DFT results

orthorhombic GaNdO3, (001) biaxial strain, ε = +3% | PBE0 (remark: doubtful) | calculated band-gap energy: 5.83 eV; vs experiment: unstrained GaNdO3 (Pnma): band gap = 3.8 eV (single crystal)
ZrAl3-type Pd3Mn | optB86b-vdW (remark: not the ground state) | calculated band-gap energy: 0.00 eV
HgRb2Cs2Sb2 in R-3m, (0001) biaxial strain, ε = -2% | HSE06 | calculated band-gap energy: 1.29 eV
MgSrSi4 in P6/mmm | LDA | calculated band-gap energy: 0.00 eV
AlGaBa2 in R3m | PBEsol | calculated band-gap energy: 0.00 eV
Sn2Si2CGe3 in Cmm2, +3% shear deformation between [001] and [010] | HSE06 | calculated band-gap energy: 0.00 eV
SnBaF6 in Fm-3m, (111) biaxial strain, ε = +0.8% | GW (G₀W₀@r2SCAN) | calculated band-gap energy: 10.43 eV
C4H8N10O8 in P-1, -1.5% biaxial strain in the (001) plane | HSE06+D3(BJ) | calculated band-gap energy: 3.69 eV